First-principles data

HISS gives Nb substituting for Sn in Mg3CdSn2O8 [C2/m] (1 in 4) (remark: doubtful: differences from other cells or methods may come from unequal k-meshes, smearings or other settings) a maximum spin magnetic moment on a single atom of 0.571 μB.